Computed values

AlOF [Pnma] by hybrid DFT (HSE06) => net magnetic moment μ 0.0 μB per atom
pyrite-type RuSe2 by r2SCAN+rVV10 => calculated smallest direct band-gap energy E_g,dir 0.78 eV